Calculated properties

Compound & System & Method & Average Ag–I bond length [Å] & Average Ag–OH₂ bond length [Å] & Number of hydrogen bonds accepted from the solute by outer-shell water molecules & Number of hydrogen bonds accepted from outer-sphere water molecules \\
\hline
[AgI$_{2}$(H$_{2}$O)]⁻ dissolved in water & trigonal planar, singlet & B3LYP-D4/C-PCM with 12 explicit outer waters & 2.760 & 2.519 & 2 & 6 \\